{"formula": "Zr2Ta4Al7", "sg": "R-3m", "xc": "DFT-r2SCAN", "modulus of rigidity (G) [GPa]": 99, "Young modulus [GPa]": 242}
{"formula": "Hf₅Ge₃", "sg": "P6₃/mcm", "xc": "DFT-PBEsol", "modulus of rigidity (G) [GPa]": 81, "Young modulus [GPa]": 205}
{"formula": "Pr₃Ni₄Ga₂", "sg": "C2/m", "xc": "DFT-r2SCAN", "modulus of rigidity (G) [GPa]": 26, "Young modulus [GPa]": 73}
{"formula": "Pd3S4", "sg": "Fd-3m", "xc": "DFT-r2SCAN", "modulus of rigidity (G) [GPa]": 28, "Young modulus [GPa]": 79}
{"formula": "Ra₃Y(BO₃)₃", "sg": "R-3", "xc": "DFT-r2SCAN", "modulus of rigidity (G) [GPa]": 35, "Young modulus [GPa]": 92}
{"formula": "Cs₄SrBr₆", "sg": "R-3c", "xc": "r²SCAN+rVV10", "modulus of rigidity (G) [GPa]": 8, "Young modulus [GPa]": 20}
{"formula": "SrNb₈O₁₄", "sg": "Pbam", "xc": "DFT-r2SCAN", "modulus of rigidity (G) [GPa]": 108, "Young modulus [GPa]": 272}
{"formula": "AgCdGaTe₃", "sg": "C222₁", "xc": "r²SCAN+rVV10", "modulus of rigidity (G) [GPa]": 16, "Young modulus [GPa]": 43}
{"formula": "Zn₂Mn₃O₈", "sg": "C2/m", "xc": "DFT-r2SCAN", "modulus of rigidity (G) [GPa]": 55, "Young modulus [GPa]": 149}
{"formula": "Ta₅Co", "sg": "C2/m", "xc": "DFT-r2SCAN", "modulus of rigidity (G) [GPa]": 76, "Young modulus [GPa]": 203}
{"formula": "BiGaO₂", "sg": "P6₃/mmc", "xc": "DFT-r2SCAN", "modulus of rigidity (G) [GPa]": 44, "Young modulus [GPa]": 119}
{"formula": "GdGaO3", "sg": "Pnma", "xc": "DFT-r2SCAN", "modulus of rigidity (G) [GPa]": 91, "Young modulus [GPa]": 235}